[DFT-r2SCAN] rhombohedral GaF₃ (R3̄c, No. 167), 300 K: lattice thermal conductivity = 12 W/(m K), isotopically pure lattice thermal conductivity = 12 W/(m K), lattice thermal conductivity in 100 nm grains = 8.4 W/(m K), lattice thermal diffusivity = 4.0 mm²/s, isochoric heat capacity = 2.92 MJ/(m³ K), heat capacity weighted anharmonic linewidth percent of frequency = 1.9